Computed values

We ran TASK on V_As near the Al₂O₃/In₀.₅Ga₀.₅As(110) interface (In₀.₅Ga₀.₅As side of interface 1 (upper (110) face, against Al₂O₃), 5.0 Å deep, coordinated by 2 Ga + 2 In) (remark: one site in one model; a metastable level in HSE06; includes a wider rearrangement of the stack; the same calculation in HSE06 missed its lab check) and found that its transition level above valence band of In0.5Ga0.5As (+1/0) is 0.50 eV.